Simulation summary

Within DD-PBE0 on HSE06 geometries, a La dopant on a Hf site paired with the O vacancy in ordered Hf<sub>0.5</sub>Zr<sub>0.5</sub>O<sub>2</sub> [Pc] (polar orthorhombic phase, Hf and Zr in alternate (001) planes, charge -2, spin 1/2, on the O site with 2 Hf and 1 Zr at a mean 2.11 Å, about C1 symmetry, nucleus: Zr with 7 O at 2.04 to 2.33 Å, 6.19 Å from the atom with the most spin) (remark: hardly checked against measurements for such a metal; much of the isotropic part may be the PAW potential's error; the isotropic part is numerically unsure by about 3 MHz; the orbital term is left out, and may be large; the isotropic part lacks core polarization) is found to have an isotropic hyperfine parameter a for zirconium-91 of 8.35 MHz.
Within r²SCAN on HSE06 geometries, a Pd dopant on a Zr site in monoclinic zirconium oxide (charge +1, spin 1/2, about C1 symmetry, nucleus: Zr with 7 O at 2.04 to 2.30 Å, 4.78 Å from the atom with the most spin) (remark: hardly checked against measurements for such a metal; a lower, rearranged state exists; the isotropic part is numerically unsure by about 3 MHz; the isotropic part lacks core polarization; in a test radical the isotropic part was over 25% off the all-electron value) is found to have an isotropic hyperfine parameter a for zirconium-91 of -0.60 MHz.